With PET-OMAD, quasi-harmonic to first order (on a structure that the potential relaxed and DFT didn't), we obtain for boron oxide-II a thermal expansion along a at 300 K by a learned potential of 6.9 10⁻⁶/K, a thermal expansion along b at 300 K by a learned potential of 31.1 10⁻⁶/K and a thermal expansion along c at 300 K by a learned potential of 3.5 10⁻⁶/K. Measurements on B2O3 (amorphous) find a linear thermal expansion coefficient of 15 10⁻⁶/K (mean coefficient). Measurements on B2O3 (amorphous, glass) find a linear thermal expansion coefficient of 15.43 10⁻⁶/K (293 to 373 K, 0.01 mol% Na2O).